DFT results

Task: estimate the r2SCAN+rVV10 result for a metal–ferroelectric–metal stack (P4mm PbTiO3 (001) film, VN (001) electrodes, short-circuited) (17 cation planes thick, ending in TiO2, rock-salt VN strained to fit the film, abrupt single-domain model, at the interface that the polarization points away from) (remark: not checked against measurements; the electrode is strained by up to 5.3%).
Answer: areal density of contacts from the film's Ti to the electrode's V 26.6 per nm², shortest length of contacts from the film's Ti to the electrode's V 3.07 Å and mean length of contacts from the film's Ti to the electrode's V 3.07 Å